Within HSE, K2TaBr6 [P21/c] is found to have a magnitude of the largest Ta magnetic moment within atomic spheres of 0.61 μB.
Within HSE, phosphophyllite (Zn2Fe(PO4)2·4H2O) is found to have a magnitude of the largest Fe magnetic moment within atomic spheres of 3.54 μB.
Within HSE, CoPdCl4 [C2/c] is found to have a magnitude of the largest Co magnetic moment within atomic spheres of 2.66 μB.
CuFeAu2O6 [C2/c] was studied in HSE, where its magnitude of the largest Fe magnetic moment within atomic spheres equals 3.92 μB, its magnitude of the largest Cu magnetic moment within atomic spheres equals 0.99 μB and its magnitude of the largest O magnetic moment within atomic spheres equals 0.12 μB.